DFT results

We ran PBE0-D3(BJ)/SMD//B3LYP-D4 on the aqueous cleavage of the Si-C bond of SiF3-C6H5 (a cluster model of a low-k film, as made or after a plasma) by F⁻ (extra explicit waters: 3, etchant: 1 M, mechanism: associative, path: alternative to the lowest found) (remark: this method missed its lab check; rough, as a constrained structure stands in for a saddle) and found that its ΔG‡ at 25 °C (maximum rise in G from the reactants or any prior minimum) is 116.1 kJ/mol.
We ran PBE0-D3(BJ)/SMD//B3LYP-D4 on the aqueous cleavage of the Si-Ge bond of Si(OH)2-Ge on an edge of a ten-atom cage cut from silicon and capped with H, as on a (100) face, with Si elsewhere (a cluster model of SiGe) by HF (associative pathway, 3 additional explicit waters, etchant concentration 1 mol/L) (remark: this method missed its lab check; ωB97M-V's barriers for Ge and SiGe are far above those from measured etch rates) and found that its ΔG‡ at 25 °C (maximum rise in G from the reactants or any prior minimum) is 53.4 kJ/mol and its log10 k (Eyring, per bond, k in s⁻¹, 25 °C, 1 M etchant) is 3.4.
We ran r2SCAN-D4/SMD//B3LYP-D4 on hydrolysis of the Ge–S bond in the GeS2 cluster model GeH2(OH)-SGeH3 by H2O in aqueous solution (alternative associative route rather than the lowest found, in neat water with 3 additional explicit waters) (remark: this method missed its lab check; rough, as a constrained structure stands in for a saddle) and found that its ΔG‡ at 25 °C (maximum rise in G from the reactants or any prior minimum) is 85.9 kJ/mol.
We ran LC-ωPBE-D3(BJ)/SMD//B3LYP-D4 on aqueous Ge-O scission with H3PO4 as the etching species (Ge(OH)3-OSiH3 cluster for SiGe oxide) (1 extra explicit H2O, etchant concentration 1 mol/L, stepwise via adduct) (remark: this method missed its lab check) and found that its ΔG‡ at 25 °C (maximum rise in G from the reactants or any prior minimum) is 42.2 kJ/mol and its log10 k (Eyring, per bond, k in s⁻¹, 25 °C, 1 M etchant) is 5.4.
When the aqueous oxidation of the In-P bond of In(OH)2(H2O)-PH2 (a cluster model of InP) by H2O2 (4 further explicit waters, etchant at 1 mol/L, multistep oxidation) is calculated with ωB97M-V/C-PCM//B3LYP-D4 (remark: this method missed its lab check; B3LYP-D4 and ωB97M-V disagree, so the saddle may be misplaced; probably too high, as this functional overestimates saddles with a long O-O bond; the metal has fewer neighbors than in many solids, so may react far more easily than its film; the metal may hold too few waters; ωB97M-V's barriers on metals are below measured ones), the ΔG‡ at 25 °C (maximum rise in G from the reactants or any prior minimum) is 121.8 kJ/mol and the log10 k (Eyring, per bond, k in s⁻¹, 25 °C, 1 M etchant) is -8.5.
When the aqueous cleavage of the Si-O bond of Si(C6H5)(OH)2-OSiH3 (a cluster model of a low-k film or a silane's monolayer) by water (3 further explicit waters, in pure water, associative path) is calculated with LC-ωPBE-D3(BJ)/SMD//B3LYP-D4 (remark: this method missed its lab check), the ΔG‡ at 25 °C (maximum rise in G from the reactants or any prior minimum) is 83.7 kJ/mol and the decadic logarithm of the Eyring–Polanyi rate per bond in s⁻¹ at 25 °C in neat water is -1.9.
We ran LC-ωPBE-D3(BJ)/SMD//B3LYP-D4 on H3O⁺ attack on SiF3-SiH3 (a molecular model of silicon) in water with hydrolysis of the Si–Si bond (associative pathway, 3 additional explicit waters, etchant concentration 1 mol/L) (remark: this method missed its lab check; probably too high, as the hydronium must stay beside the bond) and found that its ΔG‡ at 25 °C (maximum rise in G from the reactants or any prior minimum) is 184.6 kJ/mol and its log10 k (Eyring, per bond, k in s⁻¹, 25 °C, 1 M etchant) is -19.5.
We ran LC-ωPBE-D3(BJ)/SMD//B3LYP-D4 on the aqueous oxidation of the Al-As bond of Al(OH)2(H2O)-AsH2 (a cluster model of AlAs) by Br2 (3 further explicit waters, etchant at 1 mol/L, an alternative to the lowest path found, multistep oxidation) (remark: this method missed its lab check; rough, as a constrained structure stands in for a saddle; the metal has fewer neighbors than in many solids, so may react far more easily than its film; the metal may hold too few waters; ωB97M-V's barriers on metals are below measured ones) and found that its ΔG‡ at 25 °C (maximum rise in G from the reactants or any prior minimum) is 1.3 kJ/mol.
We ran LC-ωPBE-D3(BJ)/SMD//B3LYP-D4 on Ta–O bond cleavage in TaO(OH)2-OTaO(OH)2 (a cluster model of Ta2O5) by OH⁻ in aqueous solution (cluster-continuum, 1 added explicit waters, etchant at 1 M, hydrolysis path) (remark: this method missed its lab check; the metal has fewer neighbors than in many solids, so may react far more easily than its film; the metal may hold too few waters; with so few waters the barrier may be far off; ωB97M-V's barriers on metals are below measured ones; forms with a further bridge, which can be much lower, were left out) and found that its ΔG‡ at 25 °C (maximum rise in G from the reactants or any prior minimum) is 49.1 kJ/mol and its log10 k (Eyring, per bond, k in s⁻¹, 25 °C, 1 M etchant) is 4.2.
We ran ωB97M-V/SMD//B3LYP-D4 on the aqueous cleavage of the Ge-O bond of Ge(GeH3)2(OH)-OGeH3 (a cluster model of germanium's native oxide) by HCl (3 further explicit waters, etchant at 1 mol/L, its parts already together, associative path) (remark: this method missed its lab check) and found that its ΔG‡ at 25 °C (maximum rise in G from the reactants or any prior minimum) is 18.0 kJ/mol and its per-bond log10 TST rate (rate in s⁻¹) for 1 M preassociated etchant at T = 25 °C is 9.6.
We ran ωB97M-V/C-PCM//B3LYP-D4 on the aqueous cleavage of the Si-H bond of Si-H on the dimer of a nine-atom cage cut from Si(100) and capped with H (a cluster model of silicon) by water (helped by NH3) (associative pathway, 3 additional explicit waters, etchant concentration 1 mol/L) (remark: this method missed its lab check) and found that its ΔG‡ at 25 °C (maximum rise in G from the reactants or any prior minimum) is 109.5 kJ/mol and its log10 k (Eyring, per bond, k in s⁻¹, 25 °C, 1 M etchant) is -6.4.
When the aqueous cleavage of the Si-N bond of Si(CH3)2(NH2)-NHSiH3 (a cluster model of SiCN) by HO2⁻ (keeping its O-O bond) (3 further explicit waters, etchant at 1 mol/L, an alternative to the lowest path found, associative path) is calculated with ωB97M-V/SMD//B3LYP-D4 (remark: this method missed its lab check; ωB97M-V's Si-N barriers are far below those from measured etch rates), the ΔG‡ at 25 °C (maximum rise in G from the reactants or any prior minimum) is 82.2 kJ/mol.